DFT results

According to r2SCAN, a La6CoPd2(0 1 1) slab (space group #14) (remark: on (011), next to La and Pd) has a r2SCAN dissociative adsorption energy of H2 (adjacent fragments) of -1.15 eV.
According to r2SCAN, a wurtzite-derived zinc titanium nitride(1 0 0) slab has a surface energy of 1.7 J/m2.
At the r2SCAN level, a CaBi2O4(1 1 0) slab (space group #15) shows a surface energy of 0.3 J/m2.
According to r2SCAN, a GaAlSb2(11-26) slab (space group #160) has a surface energy of 0.7 J/m2.
According to r2SCAN+rVV10, LiCa4Ni (space group #15) has an E_form of 0.0 eV per atom.
At the optB86b-vdW level, Na2MgSn (space group #194) shows a density of 2.86 g/cc, an energy above the convex hull of competing phases of -26 meV atom⁻¹ and a DOS at E_F of 0.03 per eV per atom.
At the r2SCAN level, Mn3CoRu2As3 (space group #38) shows an average volume per atom of 14 Å^3/atom.
According to r2SCAN+rVV10, a MoAs2O6(1 0 0) slab (space group #42) has an electron affinity E_ea calculated with a semilocal XC functional of 4.98 eV and a semilocal IP of 7.24 eV.